Computed values

InSnF5 [Immm]
functional: r²SCAN shifted to the HSE06 gap
refractive index n (λ → ∞): 1.62
electronic part of the relative permittivity (ε_el): 2.64
index of refraction at 589 nm: 1.66
optical birefringence (λ → ∞): 0.027
birefringence (λ = 589 nm): 0.032
Abbe's number: 24

CrPO4·H2O [C2/c]
functional: r²SCAN+U shifted to the HSE06 gap
refractive index n (λ → ∞): 1.76
electronic part of the relative permittivity (ε_el): 3.08
index of refraction at 589 nm: 1.78
optical birefringence (λ → ∞): 0.124
birefringence (λ = 589 nm): 0.131
Abbe's number: 43

K3TmBi2S6 [C2/m]
functional: r²SCAN+rVV10 shifted to the HSE06 gap
refractive index n (λ → ∞): 2.53
electronic part of the relative permittivity (ε_el): 6.42
index of refraction at 589 nm: 2.74
optical birefringence (λ → ∞): 0.225
birefringence (λ = 589 nm): 0.307
Abbe's number: 9.3

K8Sb2Se [Immm]
functional: r²SCAN+rVV10 shifted to the HSE06 gap
refractive index n (λ → ∞): 2.35
electronic part of the relative permittivity (ε_el): 5.51
index of refraction at 589 nm: 2.78
optical birefringence (λ → ∞): 0.050
birefringence (λ = 589 nm): 0.243
photon energy hν at the 1 per micron onset of direct absorption: 1.34 eV

NaSr3Be3(BO3)3F4 [R3m]
functional: r²SCAN shifted to the HSE06 gap
refractive index n (λ → ∞): 1.56
electronic part of the relative permittivity (ε_el): 2.45
index of refraction at 589 nm: 1.57
optical birefringence (λ → ∞): 0.040
birefringence (λ = 589 nm): 0.042
Abbe's number: 81

K3CuMg2Cl9 [C2/m]
functional: r²SCAN shifted to the HSE06 gap
refractive index n (λ → ∞): 1.71
electronic part of the relative permittivity (ε_el): 2.92
index of refraction at 589 nm: 1.76
optical birefringence (λ → ∞): 0.053
birefringence (λ = 589 nm): 0.075
photon energy hν at the 1 per micron onset of direct absorption: 3.01 eV

RbK2NaH4 [Cmcm]
functional: r²SCAN shifted to the HSE06 gap
refractive index n (λ → ∞): 1.58
electronic part of the relative permittivity (ε_el): 2.50
index of refraction at 589 nm: 1.63
optical birefringence (λ → ∞): 0.003
birefringence (λ = 589 nm): 0.005
Abbe's number: 18

cubic perovskite BaNpO3
functional: r²SCAN shifted to the HSE06 gap
refractive index n (λ → ∞): 2.03
electronic part of the relative permittivity (ε_el): 4.12
index of refraction at 589 nm: 2.08
Abbe's number: 25
photon energy hν at the 1 per micron onset of direct absorption: 3.64 eV
theoretical offset of the absorption onset above the band gap: 0.70 eV

LiPmGeO4 [Pbcn]
functional: r²SCAN shifted to the HSE06 gap
refractive index n (λ → ∞): 1.86
electronic part of the relative permittivity (ε_el): 3.47
index of refraction at 589 nm: 1.89
optical birefringence (λ → ∞): 0.007
birefringence (λ = 589 nm): 0.008
Abbe's number: 51

TlSrCrF6 [Imma]
functional: r²SCAN+U shifted to the HSE06 gap
refractive index n (λ → ∞): 1.59
electronic part of the relative permittivity (ε_el): 2.52
index of refraction at 589 nm: 1.60
optical birefringence (λ → ∞): 0.028
birefringence (λ = 589 nm): 0.029
Abbe's number: 52

NiPdGaF6 [C2/c]
functional: r²SCAN+U shifted to the HSE06 gap
refractive index n (λ → ∞): 1.55
electronic part of the relative permittivity (ε_el): 2.39
index of refraction at 589 nm: 1.57
optical birefringence (λ → ∞): 0.026
birefringence (λ = 589 nm): 0.028
Abbe's number: 31

Li4CrSnO6 [C2]
functional: r²SCAN+U shifted to the HSE06 gap
refractive index n (λ → ∞): 1.98
electronic part of the relative permittivity (ε_el): 3.91
index of refraction at 589 nm: 2.06
optical birefringence (λ → ∞): 0.167
birefringence (λ = 589 nm): 0.229
photon energy hν at the 1 per micron onset of direct absorption: 2.66 eV

Ba4BiSbO [I4mm]
functional: r²SCAN shifted to the HSE06 gap + SOC
refractive index n (λ → ∞): 2.95
electronic part of the relative permittivity (ε_el): 8.69
index of refraction at 589 nm: 3.56
optical birefringence (λ → ∞): 0.091
birefringence (λ = 589 nm): 0.211
photon energy hν at the 1 per micron onset of direct absorption: 0.85 eV

Cs2AgAcCl6 [Fm-3m]
functional: r²SCAN+rVV10 shifted to the HSE06 gap
refractive index n (λ → ∞): 1.70
electronic part of the relative permittivity (ε_el): 2.90
index of refraction at 589 nm: 1.73
Abbe's number: 43
photon energy hν at the 1 per micron onset of direct absorption: 5.46 eV
theoretical offset of the absorption onset above the band gap: 0.64 eV

TlBeCrS3 [Cmcm]
functional: r²SCAN shifted to the HSE06 gap
refractive index n (λ → ∞): 2.76
electronic part of the relative permittivity (ε_el): 7.61
index of refraction at 589 nm: 3.20
optical birefringence (λ → ∞): 0.089
birefringence (λ = 589 nm): 0.222
photon energy hν at the 1 per micron onset of direct absorption: 2.18 eV

C16H17ClO [P-1]
functional: r²SCAN+rVV10 shifted to the HSE06 gap
refractive index n (λ → ∞): 1.78
electronic part of the relative permittivity (ε_el): 3.17
index of refraction at 589 nm: 1.83
optical birefringence (λ → ∞): 0.367
birefringence (λ = 589 nm): 0.434
Abbe's number: 21

CeV2O6(IO3) [Pbcm]
functional: r²SCAN shifted to the HSE06 gap
refractive index n (λ → ∞): 2.22
electronic part of the relative permittivity (ε_el): 4.94
index of refraction at 589 nm: 1.78
optical birefringence (λ → ∞): 0.196
birefringence (λ = 589 nm): 0.539
photon energy hν at the 1 per micron onset of direct absorption: 1.76 eV

LiGeSbSe3 [P3m1]
functional: r²SCAN shifted to the HSE06 gap
refractive index n (λ → ∞): 4.11
electronic part of the relative permittivity (ε_el): 16.9
index of refraction at 589 nm: 5.39
optical birefringence (λ → ∞): 0.258
birefringence (λ = 589 nm): 0.661
photon energy hν at the 1 per micron onset of direct absorption: 1.21 eV

Rb2PuI4Br2 [C2/m]
functional: r²SCAN+rVV10 shifted to the HSE06 gap
refractive index n (λ → ∞): 2.05
electronic part of the relative permittivity (ε_el): 4.20
index of refraction at 589 nm: 2.30
optical birefringence (λ → ∞): 0.115
birefringence (λ = 589 nm): 0.415
photon energy hν at the 1 per micron onset of direct absorption: 1.72 eV

Ti3O3N2 [Cm]
functional: r²SCAN shifted to the HSE06 gap
refractive index n (λ → ∞): 2.62
electronic part of the relative permittivity (ε_el): 6.85
index of refraction at 589 nm: 2.80
optical birefringence (λ → ∞): 0.092
birefringence (λ = 589 nm): 0.151
Abbe's number: 11

Rb2MoI5Br [Fmm2]
functional: r²SCAN+U+rVV10 shifted to the HSE06 gap
refractive index n (λ → ∞): 4.81
electronic part of the relative permittivity (ε_el): 23.1
index of refraction at 589 nm: 2.04
optical birefringence (λ → ∞): 4.412
birefringence (λ = 589 nm): 0.376
photon energy hν at the 1 per micron onset of direct absorption: 0.17 eV

AgMgF3 [R-3]
functional: r²SCAN shifted to the HSE06 gap
refractive index n (λ → ∞): 1.53
electronic part of the relative permittivity (ε_el): 2.33
index of refraction at 589 nm: 1.54
optical birefringence (λ → ∞): 0.005
birefringence (λ = 589 nm): 0.005
Abbe's number: 56

K2Ho2PaS6 [C2/m]
functional: r²SCAN+rVV10 shifted to the HSE06 gap
refractive index n (λ → ∞): 2.12
electronic part of the relative permittivity (ε_el): 4.50
index of refraction at 589 nm: 2.42
optical birefringence (λ → ∞): 0.184
birefringence (λ = 589 nm): 0.502
photon energy hν at the 1 per micron onset of direct absorption: 1.99 eV

Sc2TeS2 [Immm]
functional: r²SCAN+rVV10 shifted to the HSE06 gap
refractive index n (λ → ∞): 2.87
electronic part of the relative permittivity (ε_el): 8.26
index of refraction at 589 nm: 3.66
optical birefringence (λ → ∞): 0.398
birefringence (λ = 589 nm): 0.867
photon energy hν at the 1 per micron onset of direct absorption: 2.12 eV

Sr3TeO4I2 [Amm2]
functional: r²SCAN shifted to the HSE06 gap
refractive index n (λ → ∞): 1.96
electronic part of the relative permittivity (ε_el): 3.84
index of refraction at 589 nm: 2.01
optical birefringence (λ → ∞): 0.101
birefringence (λ = 589 nm): 0.109
Abbe's number: 28

α-ruthenium tetraphosphide
functional: r²SCAN shifted to the HSE06 gap
refractive index n (λ → ∞): 3.75
electronic part of the relative permittivity (ε_el): 14.0
index of refraction at 589 nm: 4.30
optical birefringence (λ → ∞): 0.093
birefringence (λ = 589 nm): 0.388
photon energy hν at the 1 per micron onset of direct absorption: 1.64 eV

K2Ag2ZrSe4 [C222]
functional: r²SCAN+rVV10 shifted to the HSE06 gap
refractive index n (λ → ∞): 2.34
electronic part of the relative permittivity (ε_el): 5.46
index of refraction at 589 nm: 2.52
optical birefringence (λ → ∞): 0.008
birefringence (λ = 589 nm): 0.037
photon energy hν at the 1 per micron onset of direct absorption: 2.82 eV

C10H8CoN8O2 [P-1]
functional: r²SCAN+rVV10 shifted to the HSE06 gap
refractive index n (λ → ∞): 1.86
electronic part of the relative permittivity (ε_el): 3.44
index of refraction at 589 nm: 1.93
optical birefringence (λ → ∞): 0.520
birefringence (λ = 589 nm): 0.607
Abbe's number: 14

Cs2Y2NpSe6 [C2/m]
functional: r²SCAN+rVV10 shifted to the HSE06 gap
refractive index n (λ → ∞): 2.21
electronic part of the relative permittivity (ε_el): 4.86
index of refraction at 589 nm: 2.34
optical birefringence (λ → ∞): 0.146
birefringence (λ = 589 nm): 0.209
photon energy hν at the 1 per micron onset of direct absorption: 2.76 eV

FrPaTe3 [Pm-3m]
functional: r²SCAN shifted to the HSE06 gap + SOC
refractive index n (λ → ∞): 3.70
electronic part of the relative permittivity (ε_el): 13.7
index of refraction at 589 nm: 2.83
photon energy hν at the 1 per micron onset of direct absorption: 0.53 eV
theoretical offset of the absorption onset above the band gap: 0.05 eV
photon energy hν at the 10 per micron onset of direct absorption: 0.74 eV

K2Pt(CN)4I2 [P21/c]
functional: r²SCAN shifted to the HSE06 gap
refractive index n (λ → ∞): 1.94
electronic part of the relative permittivity (ε_el): 3.77
index of refraction at 589 nm: 2.06
optical birefringence (λ → ∞): 0.401
birefringence (λ = 589 nm): 0.612
photon energy hν at the 1 per micron onset of direct absorption: 2.92 eV

K3BiNi2O6 [C2/m]
functional: r²SCAN+U shifted to the HSE06 gap
refractive index n (λ → ∞): 1.99
electronic part of the relative permittivity (ε_el): 3.95
index of refraction at 589 nm: 2.05
optical birefringence (λ → ∞): 0.137
birefringence (λ = 589 nm): 0.163
Abbe's number: 19